Simulation summary

MoP2 (space group Cmc21), F substituting for P (5-fold site), 1 in 24 / vdW-DF3-opt2 (remark: doubtful: it includes the strain energy of another functional's geometry) / substitution energy: 0.83 eV
Cu3 Fe1 Hf4 (space group Pmmm, #47), cadmium at the copper position (next to 4 Cu, 2 Fe and 8 Hf), substitution level 1/12 / MS1 (remark: doubtful: it includes the strain energy of another functional's geometry) / substitution energy: 0.83 eV